First-principles data

With PBE-D3, we obtain for ZIF(Zn) with Br at ligand site 2 and N at sites 4 and 5 a bulk modulus K of 10.7 GPa, a static dielectric constant of 2.18 and a largest cavity diameter (LCD) of 10.2 Å.

With the DFT code (rVV10), we obtain for Mg ZIF with CH3 at position 2 and H at 4 and 5 a bulk modulus K of 5.09 GPa, a static dielectric constant of 1.99 and a density of 0.700 g/cc.

Calculations on LAU-type SiO2 with 0 CF2 bridges with PBE-D4 yield a bulk modulus K of 34.4 GPa, a static dielectric constant of 3.36 and a density of 1.80 g/cc.

Calculations on Mg ZIF with F at position 2 and F at 4 and 5 with PBE-D3 yield a bulk modulus K of 3.92 GPa, a static dielectric constant of 1.87 and a density of 1.03 g/cc.